First-principles data

a mean-field microkinetic model on optB88-vdW//rev-vdW-DF2 (worse than guessing on published processes) gives thermal ALD of IrSi on Si-terminated IrSi(011) (axes b < a < c) from Ir(EtCp)(cod), then Si2H6 (doses: 10 Pa for 2 s then 100 Pa for 10 s, with 5 s purges, cod: 1,5-cyclooctadiene) (remark: this model missed its lab check; growth from the precursor alone may be false; the model has no sink for the precursor's carbon, so any that stays limits growth; no growth of IrSi, with solid C favoured; that may be false, as this functional puts deposition too far uphill; not yet steady) a net Ir growth per cycle at 200 °C of 0.00 atoms/nm² and a net Si growth per cycle at 200 °C of 0.00 atoms/nm².

a mean-field microkinetic model on r2SCAN+rVV10//rev-vdW-DF2 (worse than guessing on published processes) predicts that the Ir(acac)(CO)2/O2 thermal ALD process for Ir on Ir(111) (doses: 10 Pa for 2 s then 100 Pa for 10 s, with 5 s purges, acac: acetylacetonate) (remark: this model missed its lab check; the model has no sink for the precursor's carbon, so any that stays limits growth; self-limited growth) has a net Ir growth per cycle at 300 °C of 3.6 atoms/nm².